DFT results

Within r²SCAN+U, Mo4O11 in No. 26 is found to have an abs((N_↑ − N_↓)/(N_↑ + N_↓)) at EF of 5 %.